Simulation summary

HSE06 + spin-orbit coupling run on GaAs0.875Sb0.125/Zn0.4375Cd0.5625S on GaAs(110) (remark: this method failed a lab check: barrier for electrons) finished: band offset CBM(second layer) − CBM(first layer) = -0.310 eV
r2SCAN+rVV10 run on ZrCl2 (0001) [R3m] on Ge (111) [Fd-3m] finished: work of separation = 0.283 J m⁻², minimum distance across the interface d_min = 3.67 Å, interface dipole potential step ΔV = -1.09 eV
r2SCAN+rVV10 run on monolayer GaS on a Cu (111) electrode finished: unrelaxed W_sep = 0.577 J m⁻², interface distance d = 2.43 Å, work function Φ of the contact = 5.05 eV, vacuum level change (sheet-covered minus bare surface) = -0.953 eV
r2SCAN+rVV10 run on Bi2O2Se (112) [I4/mmm] on KCuO2 (010) [Cmcm] finished: work of separation = 0.573 J m⁻², minimum distance across the interface d_min = 2.46 Å, interface dipole potential step ΔV = 2.35 eV
r2SCAN+rVV10 run on R3m MoS2(0001) on P63/mmc MoTe2(0001) finished: work of separation = 0.327 J m⁻², minimum distance across the interface d_min = 3.67 Å, interface dipole potential step ΔV = 0.114 eV
r2SCAN+rVV10 run on Ba4Ta2O9 (10-10) [P63/m] on LaLuO3 (100) [Pnma], coincidence cell 2 finished: work of separation = 0.608 J m⁻², minimum distance across the interface d_min = 2.40 Å, interface dipole potential step ΔV = -1.11 eV
r2SCAN+rVV10 with HSE06 band edges run on bilayer with CdBr2 on top of MoSe2 finished: band offset CBM(top layer) − CBM(bottom layer) = 0.291 eV
r2SCAN+rVV10 run on monolayer MoTe2 on a Cu (110) electrode finished: unrelaxed W_sep = 1.03 J m⁻², interface distance d = 2.42 Å, work function Φ of the contact = 4.47 eV, vacuum level change (sheet-covered minus bare surface) = -0.302 eV
r2SCAN+rVV10 run on monolayer WS2 on a Bi (0001) electrode finished: unrelaxed W_sep = 0.282 J m⁻², interface distance d = 3.31 Å, work function Φ of the contact = 4.22 eV, vacuum level change (sheet-covered minus bare surface) = -0.0315 eV
r2SCAN+rVV10 with HSE06 band edges run on V2O5 (001) [P21/m] with a ScPt (110) [Pm-3m] overlayer (remark: this method failed a lab check: a barrier's change between two metals on one substrate) finished: electron Schottky barrier = 0.290 eV, hole Schottky barrier = 2.54 eV
r2SCAN+rVV10 run on R-3m SrCN2(11-20) on P63mc CdBr2(0001) [4H polytype], fit 2 finished: work of separation = 0.241 J m⁻², minimum distance across the interface d_min = 3.19 Å, interface dipole potential step ΔV = -0.0861 eV
r2SCAN+rVV10 run on P63/mmc Hf(10-11) on P21/c Ba2TiO4(010), fit 3 (remark: this method failed a lab check: work of separation) finished: work of separation = 1.06 J m⁻²
r2SCAN+rVV10 with HSE06 band edges run on InNbO4 (010) [P2/c]/BaS (100) [Fm-3m] finished: band offset VBM(film) − VBM(substrate) = -2.30 eV, band offset CBM(film) − CBM(substrate) = -0.494 eV
r2SCAN+rVV10 with HSE06 band edges run on AlInP2 (001) [P-4m2] [zincblende (100)] with a Cu3Sn (001) [Pmmn] overlayer (remark: this method failed a lab check: a barrier's change between two metals on one substrate) finished: electron Schottky barrier = 1.31 eV, hole Schottky barrier = 0.876 eV
DFT-r2SCAN run on RuTi [P-6m2, #187], no spin finished: theoretical density = 8.23 g cm⁻³, cohesive energy per atom = 5.47 eV atom⁻¹, density of states at the Fermi level = 1.065 per eV per atom
r2SCAN with HSE06 band edges run on Bi contact to InAlAs2 (001) (remark: this method failed a lab check: a barrier's change between two contacts on one III–V crystal; this method failed a lab check: a barrier's change between two nitrides or other such compounds on Si or Ge) finished: electron Schottky barrier = 0.558 eV, hole Schottky barrier = 0.802 eV